Simulation summary

[PBEsol] rhodium nickel tin germanide Rh₈Ni₆SnGe (Cmmm): mixing enthalpy with respect to I4/mmm Rh₄Ni₃Ge and I4/mmm Rh₄Ni₃Sn = 9.617 meV per atom, Poisson's ratio (Hill) = 0.332, longitudinal wave speed cL in a polycrystal = 5.659 km s⁻¹, polycrystalline shear wave velocity = 2.839 km s⁻¹, elastic Debye temperature θD = 405.7 K